Computed values

AgKNa2O2 (Pnnm) / r²SCAN / absolute value of the nuclear quadrupole coupling constant of oxygen 5.25 MHz / position of the highest-frequency peak in the oxygen NQR spectrum 1.56 MHz
N6TiY5 (C2/m) / r²SCAN / reflectivity (450 nm) 29 % / reflectivity (550 nm) 27 % / reflectivity (633 nm) 20 % / reflectivity (650 nm) 19 %
AgSeSnTe (R-3m) / r2SCAN+rVV10 / ρ × λ (worst axis) 46.2 ×10⁻¹⁶ Ω m²
HfSn3Ti12 (Pmmm) / r²SCAN / Hf-site Vzz -11.4 ×10²¹ V/m² / asymmetry parameter of the electric field gradient at Hf 0.10 / absolute value of the nuclear quadrupole coupling constant of hafnium 930 MHz / position of the highest-frequency peak in the hafnium NQR spectrum 199 MHz